DFT results

| Crystal | Space group | System | Theory | Result |
|---|---|---|---|---|
| Sc2Ru4GaSn | #123 | - | vdW-DF2 | theoretical energy band gap 0.00 eV |
| Hf4N2AsS | #187 | - | DFT-PBEsol | E_f -1.54 eV per atom |
| ZrTa2C3 | #139 | +2.4% uniaxial strain along [100] | DFT-PBEsol | DOS within ~0.2 eV of EF 0.302 states/eV per atom; strain-induced change in total energy 8.980 meV per atom; axial stress under uniaxial loading (tensile positive) 10.38 GPa |
| In4Ga2Te3Se3 | #156 | +2.4% biaxial strain in the (0001) plane | r2SCAN+D3(BJ) | volume per atom 31.7 Å³ per atom |